CF3CH2OH on α-cristobalite SiO2(101) with 4.9 single silanols per nm² (non-dissociative adsorption, θ = 0.61 nm⁻²) was studied in r2SCAN+rVV10, where its surface distortion energy equals 0.24 eV, its adsorbate strain energy (distortion/interaction analysis) equals 0.03 eV, its interaction energy between the deformed adsorbate and the deformed surface equals -1.02 eV and its nonlocal vdW term of the adsorption energy equals -0.15 eV.
N2 adsorbed on bare Si0.5Ge0.5(100), with buckled dimers (p(2×2)) (coverage 0.82 per nm², intact) was studied in r2SCAN+rVV10 (remark: one random arrangement of the alloy), where its surface distortion energy equals 0.12 eV, its adsorbate strain energy (distortion/interaction analysis) equals 0.02 eV, its interaction energy between the deformed adsorbate and the deformed surface equals -0.37 eV, its nonlocal vdW term of the adsorption energy equals -0.11 eV, its zero-point vibrational energy difference upon adsorption equals 0.05 eV and its highest-frequency harmonic mode of the adsorbate equals 2200 cm⁻¹.
Hf(NMe2)4 adsorbed on bare monoclinic HfO2(-111) (non-dissociative adsorption, θ = 0.76 nm⁻²) was studied in r2SCAN+rVV10, where its surface distortion energy equals 1.38 eV, its adsorbate strain energy (distortion/interaction analysis) equals 2.52 eV, its interaction energy between the deformed adsorbate and the deformed surface equals -7.80 eV and its nonlocal vdW term of the adsorption energy equals -1.17 eV.
Within r2SCAN+rVV10, AlMe2(OiPr) adsorbed on bare anatase TiO2(101) (non-dissociative adsorption, θ = 0.86 nm⁻²) is found to have a surface distortion energy of 1.12 eV, an adsorbate strain energy (distortion/interaction analysis) of 1.15 eV, an interaction energy between the deformed adsorbate and the deformed surface of -4.94 eV and a nonlocal vdW term of the adsorption energy of -0.57 eV.